tetragonal AuHf4Ir (P4/mmm, no. 123), indium-for-gold substitution (In_{Au}), doped with 25% indium by HSE12 -> N(E) within ~0.4 eV of E_F 0.361 states/eV per atom
orthorhombic Ru2Si (Pnma, no. 62), manganese-for-ruthenium substitution (Mn_{Ru}) (site 2 of 2), 1/16 substitution by DFT (PBEsol) -> N(E) within ~0.4 eV of E_F 0.783 states/eV per atom, near-E_F spin polarization -0.50 %, total spin moment per cell 2.229 μ_B, max. atomic spin moment m_s 2.387 μ_B
Ca2Pd4SnSi3 (P-4m2), Al substituting for Si (5-fold site), 1 in 12 by DFT (r2SCAN) -> N(E) within ~0.4 eV of E_F 0.447 states/eV per atom
tetragonal Co3Mn2Ni3 (P4mm, no. 99) by DFT (LDA) (remark: doubtful) -> N(E) within ~0.4 eV of E_F 1.358 states/eV per atom, near-E_F spin polarization 42.33 %, max. atomic spin moment m_s 2.728 μ_B
rhombohedral GaMg2O6Pt (R3, no. 146), neutral antisite gallium on the platinum sublattice (Ga_{Pt}), 40 atoms/cell by DFT (r2SCAN) (remark: doubtful: the average over energy may be far from the value at the Fermi level itself, and can even change the other way) -> N(E) within ~0.4 eV of E_F 0.449 states/eV per atom
hexagonal B6LuMgSc (P-6m2, no. 187) by r2SCAN+SOC -> N(E) within ~0.4 eV of E_F 0.217 states/eV per atom, E_mix (ref. MgSc2B6 and MgLu2B6, both P6/mmm) 3.301 meV per atom
cubic GaS8Ti4 (F-43m, no. 216) by AM05 -> N(E) within ~0.4 eV of E_F 0.638 states/eV per atom
L12 InPt3, vanadium-for-indium substitution, 1/8 substitution by optB88-vdW -> N(E) within ~0.4 eV of E_F 0.641 states/eV per atom
tetragonal AlMoPd6 (P4/mmm, no. 123), neutral palladium vacancy (V_{Pd}) (next to 4 Al and 8 Pd), 32 atoms/cell by OFR2 -> N(E) within ~0.4 eV of E_F 0.651 states/eV per atom, near-E_F spin polarization 22.95 %, total spin moment per cell 3.63 μ_B, max. atomic spin moment m_s 0.708 μ_B
tetragonal La4Pt (I4/m, no. 87), neutral platinum vacancy (V_{Pt}), 25 atoms/cell by r2SCAN+SOC -> N(E) within ~0.4 eV of E_F 1.310 states/eV per atom
NbVInC (P-3m1) by r2SCAN+SOC -> N(E) within ~0.4 eV of E_F 0.555 states/eV per atom
rhombohedral Ga5Mg (R32, no. 155), neutral magnesium vacancy (V_{Mg}), 24 atoms/cell by DFT (PBEsol) -> N(E) within ~0.4 eV of E_F 0.377 states/eV per atom
Y3SnTe2 (C2/c), P substituting for Te (site 2 of 2), 1 in 12 by hybrid DFT (HSE06) -> N(E) within ~0.4 eV of E_F 0.250 states/eV per atom
Ba2VS4 (P21/m) by hybrid DFT (HSE06) -> N(E) within ~0.4 eV of E_F 0.001 states/eV per atom, max. atomic spin moment m_s 0.941 μ_B
hexagonal B3Fe2 (P63/mmc, no. 194) by DFT (PBEsol) -> N(E) within ~0.4 eV of E_F 0.389 states/eV per atom
hexagonal CoFe2 (P-6m2, no. 187), nickel-for-cobalt substitution (Ni_{Co}), doped with 12.5% nickel by DFT (r2SCAN) (remark: doubtful: the cells may be in different spin or electronic states, so their differences needn't come from the stated change) -> N(E) within ~0.4 eV of E_F 1.024 states/eV per atom, total spin moment per cell 52.75 μ_B